DFT results

LDA run on VSSe, 2D sheet finished: total magnetic moment per atom = 0.06 Bohr magnetons per atom
PBE run on CoFe (Cmmm) finished: total magnetic moment per atom = 2.20 Bohr magnetons per atom; vs measured: CoFe (phase not stated): saturation moment per atom 2.4 μB (293 K)
r2SCAN run on NaFe3F10 (I-42m) finished: total magnetic moment per atom = 0.00 Bohr magnetons per atom
r2SCAN run on Ba2MnFeF8 (P21/m) finished: total magnetic moment per atom = 0.08 Bohr magnetons per atom
r2SCAN run on Fe2PtNi (P2/m) finished: total magnetic moment per atom = 1.76 Bohr magnetons per atom
vdW-DF2 run on double perovskite LiLa2RuO6, (010) in-plane biaxial strain of -2.25% finished: total magnetic moment per atom = 0.30 Bohr magnetons per atom
RPBE run on Cr2CoGa (Fm-3m), under 3 GPa pressure finished: total magnetic moment per atom = 1.47 Bohr magnetons per atom
RPBE run on Rb4CuPBr3 (P-6m2) finished: total magnetic moment per atom = 0.00 Bohr magnetons per atom
r2SCAN run on IrCo3 (Pm-3m), lattice parameters set to TaCo3 values finished: total magnetic moment per atom = 1.70 Bohr magnetons per atom
revPBE run on WTi2CrN4 (P-3m1), on the lattice of WMo2CrN4 finished: total magnetic moment per atom = 0.25 Bohr magnetons per atom
optB88-vdW run on Fe3CoMnNi (P4mm), applied [001]–[110] shear of +1.2% (remark: doubtful) finished: total magnetic moment per atom = 0.86 Bohr magnetons per atom
PBE run on BaSr2Ru3O9 (P4/mmm), -3% uniaxial strain along [100] finished: total magnetic moment per atom = 0.34 Bohr magnetons per atom
PBEsol run on Fe4CoPt2Ni (Cm), (001) in-plane biaxial strain of -1.5% finished: total magnetic moment per atom = 1.69 Bohr magnetons per atom
PBEsol run on GdScO3 (Pnma), +1.6% uniaxial strain along [010] finished: total magnetic moment per atom = 1.40 Bohr magnetons per atom
vdW-DF2 run on FeNbS4 (P-6m2), (0001) in-plane biaxial strain of +1.5% finished: total magnetic moment per atom = 0.29 Bohr magnetons per atom
LDA run on Y2Ti2O3S3 (P-4m2) finished: total magnetic moment per atom = 0.00 Bohr magnetons per atom
RPBE run on YRu3SnSi (P-6m2), +3.6% biaxial strain in the (0001) plane finished: total magnetic moment per atom = 0.08 Bohr magnetons per atom
PBEsol run on Co2NiCu (Cm) finished: total magnetic moment per atom = 0.96 Bohr magnetons per atom
PBE+U run on Ca2IrNiO6 (P21/c) finished: total magnetic moment per atom = 0.00 Bohr magnetons per atom
r2SCAN run on Li4Mn3AlO8 (C2) finished: total magnetic moment per atom = 0.25 Bohr magnetons per atom
PBE run on Mn2CoNi (Pmmm), (001) in-plane biaxial strain of +2% finished: total magnetic moment per atom = 0.00 Bohr magnetons per atom
r2SCAN run on NaFeF4 (P21/c) finished: total magnetic moment per atom = 0.00 Bohr magnetons per atom
r2SCAN run on MnFeCo3Ni3 (R-3m) finished: total magnetic moment per atom = 1.66 Bohr magnetons per atom
PBE+U run on Ni3Al2O6 (Pnnm) finished: total magnetic moment per atom = 0.00 Bohr magnetons per atom